Task: estimate the DFT (PBE) result for Ni1 Pt3 Si4 (Pm) (+1.2% biaxial strain in the (001) plane).
Answer: longest Ni–X distance (X = first-shell neighbor) 2.867 Å and out-of-plane strain normal to (001) -1.177 %

Q: What does PET-OMat-S (machine-learned potential) give for B4 Fe3 Os1 (Pm) (-1% biaxial strain in the (001) plane)?
A: The ΔE vs. the undeformed cell is 1.629 meV per atom and the ⟨σ_∥⟩ (tension positive) is -2.989 GPa.

Task: estimate the PET-MAD-S 1.6 (machine-learned potential) result for O4 Si1 Sn1 (Cmmm).
Answer: wavenumber of the lowest-lying optical phonon at the Brillouin zone centre (negative if imaginary) 153.4 cm^-1

Q: What does PBEsol+U give for O6 Pb2 Sn1 Ti1 (P4mm)?
A: The hole conductivity effective mass (directional harmonic mean) is 0.664 m0.

Task: estimate the HSE06 hybrid DFT result for Ga1 In2 P3 (P3m1) (on the lattice of In2GaAs3).
Answer: calculated minimum direct energy gap 0.374 eV

Q: What does DFT (PBE) give for As1 La1 Ni1 (P6_3/mmc)?
A: The formation energy per atom is -1.07 eV per atom.

Task: estimate the DFT (PBE) result for Br10 Cd1 Cs6 Zn1 (I-42m) (+3% biaxial strain in the (001) plane).
Answer: out-of-plane strain normal to (001) -2.942 %

Task: estimate the PBE+D3(BJ) result for BiVS4 (P-6m2) (+0.8% uniaxial strain along [11-20]).
Answer: D(E) averaged from about 0.2 eV below to about 0.2 eV above E_F 0.689 states/eV per atom, degree of spin polarisation around E_F -19.63 %, largest local spin magnetic moment μ_spin 0.850 Bohr magnetons, ΔE vs. the undeformed cell 0.400 meV per atom and longitudinal stress in uniaxial tension (+) or compression (−) 0.664 GPa